{"compound": "Si(100)-(2×1), with one F on each dimer atom", "system": "one impact of a neutral 5 eV F atom, incident along the normal, on a line that passes 1.31 Å from Si 2.5 Å below the top and 0.63 Å from Si 3.9 Å below the top, slab at 0 K", "method": "r2SCAN molecular dynamics", "remark": "one trajectory, not a mean", "final kinetic energy of the remaining atoms after 280 fs [eV]": 3.54, "ΔE_pot(t_end = 280 fs) [eV]": 0.57, "energy dissipated by the damping representing the surrounding solid by the end of the 280 fs run [eV]": 0.84}